DFT results

Compound, Symmetry, Case, Theory, Result
Mg4ZnO5, Immm, -2% biaxial strain in the (010) plane, rigid-ion Morse (force field), E_strained − E_unstrained 8.540 meV atom⁻¹; average of the two in-plane principal stresses (tension taken as positive) -7.636 GPa
CN3Ta2Ti2, Pm, constrained to the Ta2W2CN3 lattice, DFT-HSE06, net spin moment 0.3 μB per atom